compound  symmetry  system  method  remark  result
(110) cubic europium ruthenium hydride Eu2RuH6 surface  Fm-3m, #225  7.8 Å film  hybrid DFT (HSE06)  -  ionization potential 3.28 eV
Sc3HfO  Cm  -  DFT (PBEsol)  -  density of states within about 0.4 eV of the Fermi level 1.026 states/eV per atom; shear modulus (Hill average) 53.80 GPa; Young's modulus (Hill average) 135.6 GPa; highest zone-centre vibration of the computed cell 472.1 cm⁻¹; Poisson's ratio (Hill average) 0.261; longitudinal speed of sound in a polycrystal 5.262 km/s
tetragonal hafnium titanium nitride HfTi5N6  P4/mmm, #123  S_{N} center (site 3 of 4), 1 in 24  r2SCAN+rVV10  -  density of states within about 0.4 eV of the Fermi level 0.402 states/eV per atom
tetragonal Nb4Si4BiSb3  I4mm, #107  -  PET-OMat-S (machine-learned potential)  -  formation energy -0.35 eV per atom
monoclinic GaAlBN3  Cc, #9  Al_{N}^{×} center (site 1 of 3), 36-atom cell, from the pure elements  r2SCAN+rVV10  doubtful: it includes the strain energy of another functional's geometry  formation energy 9.51 eV
trigonal GaAl3As2Sb2  P3m1, #156  -  PET-OMAD-S (machine-learned potential)  -  elastic constant C44 25.25 GPa; Poisson's ratio (Hill average) 0.278; Vickers hardness (empirical estimate) 4.373 GPa; longitudinal speed of sound in a polycrystal 4.649 km/s; transverse speed of sound in a polycrystal 2.577 km/s; elastic Debye temperature 288.9 K
Sc3Mo4  I4/mmm  (001) surface, 12.6 Å film  HISS  -  work function 2.91 eV
orthorhombic lanthanum gold sulfide LaAuS2  Pbcm, #57  Cu_{i}^{×} center, 32-atom cell, from the pure elements  MS1  doubtful: it includes the strain energy of another functional's geometry  formation energy 1.70 eV